Within r2SCAN meta-GGA, vacancy-assisted Ta migration in Mo₃Si (Pm3̄n, #223) (on Mo's site, paired with a vacancy of Mo, rich limits set by the pure elements or spontaneous vacancies, ignoring other compounds) (remark: this method missed its lab check; an upper bound; diffusion in real samples may be far faster) is found to have a Mo-rich activation energy for diffusion via equilibrium vacancies of 5.53 eV and a Si-rich activation energy for diffusion via equilibrium vacancies of 5.09 eV. diffusion of the pair of substitutional Al and a vacancy on Si sites along the Σ5 (310)[001] symmetric tilt grain boundary in fluorite CoSi2 was studied in r2SCAN meta-GGA (remark: not checked against measurements), where its E_segr vs the same defect in bulk CoSi₂ (<0 = bound) equals -2.05 eV.